4H-SiC(0001):H (1 H per top Si), etch step (*C)3Si• + CF3I(g) → (*C)3SiI + CF3(g) (the dangling bond taking I from CF3I), cell area 0.98 nm² / r2SCAN+rVV10 (remark: on the hexagonally stacked one of this polytype's two terraces) / calculated initial thin-slab band gap including surface states 1.74 eV / calculated gap between the highest occupied and lowest unoccupied levels of the thin slab, surface states included, after the step and loss of any gaseous product 2.82 eV
β-Si3N4(0001) surface with 6.0 Si-H and 6.0 NH groups per nm², etch step (*N)2(*NH)SiH + HF(g) + HF(g) → (*N)2(*NH)SiF + HF(g) + H2(g) (HF replacing H, with a second HF as the proton's relay), cell area 1.50 nm² / r2SCAN+rVV10 / calculated initial thin-slab band gap including surface states 4.51 eV / calculated band gap of the thin slab at the transition state, including surface states 4.30 eV / calculated gap between the highest occupied and lowest unoccupied levels of the thin slab, surface states included, after the step and loss of any gaseous product 4.54 eV
GaN(10-10) with each topmost Ga capped by one OH and each topmost N by one H, etch step *NH + HF(g) → F (on 1 Ga) + *NH-H (HF splitting its H-F bond), cell area 0.99 nm² / HSE06-D3(BJ)//r2SCAN+rVV10 / calculated initial thin-slab band gap including surface states 3.84 eV / highest occupied orbital energy of the initial slab on the absolute vacuum scale -7.14 eV / LUMO level of the slab before the etch step (E_vac = 0) -3.30 eV / calculated band gap of the thin slab at the transition state, including surface states 3.85 eV / calculated thin-slab band gap including surface states with the products adsorbed 3.85 eV
bare monoclinic ZrO2(-111), reaction N2H4 → NHNH2* + H* (dissociative adsorption), cell area 1.33 nm² / r2SCAN+rVV10 / calculated band gap of the thin slab before the reaction step (surface states included) 4.16 eV / calculated thin-slab band gap including surface states at the transition state 3.75 eV / calculated band gap of the thin slab with adsorbed products (surface states included) 3.41 eV
(110) surface of silicon with every outermost atom terminated by a single hydrogen atom, etch step (*Si)(*SiH)2Si(NH2) + HCl(g) → (*Si)(*SiH)SiCl(NH2) + *SiH2 (HCl breaking the Si-Si chain bond), cell area 1.25 nm² / r2SCAN+rVV10 (remark: its k-points omit Γ, so the gap may be too wide) / calculated initial thin-slab band gap including surface states 2.07 eV / calculated band gap of the thin slab at the transition state, including surface states 2.02 eV / calculated thin-slab band gap including surface states with the products adsorbed 1.94 eV
H-terminated Si0.5Ge0.5(100)-(2×1) with one H per dimer atom, etch step (*Ge)(*Si)(*SiH)GeH + H(g) → (*Ge)(*Si)GeH2 + *SiH• (H• breaking the Ge-Si dimer bond, from the Ge side), at a site with one Ge that starts bonded to H at 1.54, Si at 2.40, Si at 2.46 and Ge at 2.44 Å, whose 2.46 Å bond breaks, 1.22 nm² cell / HSE06-D3(BJ)//r2SCAN+rVV10 (remark: its k-points omit Γ, so the gap may be too wide; one random arrangement of the alloy) / calculated initial thin-slab band gap including surface states 2.07 eV / highest occupied orbital energy of the initial slab on the absolute vacuum scale -5.26 eV / LUMO level of the slab before the etch step (E_vac = 0) -3.19 eV / calculated thin-slab band gap including surface states with the products adsorbed 1.59 eV
α-cristobalite SiO2(101) at a single-silanol coverage of 4.9 groups/nm², etch step (*O)3SiF + H2O(g) → (*O)2SiF(OH) + *OH (H2O breaking the Si-O back bond; biaxially strained by +4%), cell area 1.76 nm² / r2SCAN+rVV10 (remark: the reference surface relaxed to a lower form) / calculated initial thin-slab band gap including surface states 6.51 eV / calculated band gap of the thin slab at the transition state, including surface states 6.35 eV / calculated thin-slab band gap including surface states with the products adsorbed 6.43 eV
hydroxylated α-Al2O3(0001), with 5.1 terminal OH and 5.1 bridging OH per nm², etch step *Al + *OH + HBr(g) → *Al-Br + H2O(g) (HBr turning OH into H2O), 1.37 nm² cell / HSE06-D3(BJ)//r2SCAN+rVV10 (remark: other bonds change too) / calculated gap between the highest occupied and lowest unoccupied levels of the thin slab, surface states included, after the step and loss of any gaseous product 5.90 eV / E_HOMO of the reacted slab (E_vac = 0, any gas product removed) -7.67 eV / lowest unoccupied orbital energy ε_LUMO of the slab relative to E_vac (post-step, any volatile product removed) -1.77 eV
otherwise pristine AlN(10-10) surface, reaction C2H5* + H* → C2H6(g) (recombinative desorption) at two top atoms that face each other across a trough (Al-C2H5 and N-H), cell area 1.23 nm² / r2SCAN+rVV10 (remark: its k-points omit Γ, so the gap may be too wide) / calculated electronic gap of the thin slab model with its surface states following the reaction and release of any volatile product 3.42 eV